formula & space group & case & functional & remark & ionization energy [eV] \\
\hline
(001) F1 Nd1 S1 surface & P4/nmm & 20.4 Å thick & DFT (PBEsol) & - & 5.8 \\
Hf1 S2 Se4 Sn2 & C2/m & nanosheet, 2L & rev-vdW-DF2 & - & 6.0 \\
FrLuSe2 & - & (11-20) film, about 8 Å thick (on the ordered crystal's own axes), with Tl for the outermost Fr & hybrid DFT (HSE06) & - & 5.5 \\
La2NiZnO6 & R-3 & (11-20) surface, 5.5 Å film & hybrid DFT (HSE06) & - & 7.2 \\
(010) Hg3 S4 Zn1 surface & Cm & 6.1 Å thick & DFT (r2SCAN) & - & 5.9 \\
(11-20) Bi1 Br6 Hg1 Rb1 surface & P312 & 11.0 Å thick & HSEsol & - & 7.4 \\
(101) Al2 Se4 Zn1 surface & I-42m & 14.6 Å thick & DFT (r2SCAN) & - & 6.3 \\
(110) Ga2 In1 Sb3 surface & Cmc2$_1$ & 8.6 Å thick & DFT-LDA & - & 4.8 \\
GaAlN2 & Pna21 & (010) surface, 6.3 Å film & hybrid DFT (HSE06) & doubtful: the run may have ended in a false, metastable or unconverged electronic or spin state & 6.6 \\
CuPtBiS3 & P212121 & (001) surface, 12.5 Å film & vdW-DF2 & - & 5.3 \\
(110) Cu1 O6 Y3 surface & P-1 & 8.6 Å thick & DFT (r2SCAN) & - & 5.7 \\
(010) Cl3 Li2 Tl1 surface & Immm & 10.2 Å thick & DFT (PBEsol) & - & 6.5 \\